Simulation summary

Within DFT-PBE, the cobalt nickel ruthenium silicide Co2NiRuSi8 (Pmm2, no. 25) is found to have a heat of formation of -0.40 eV atom⁻¹. Within DFT (r2SCAN), cristobalite-type boron phosphate (-1% uniaxial strain along [110]) (remark: without LO-TO splitting) is found to have a top zone-centre optical mode of 1126 cm-1.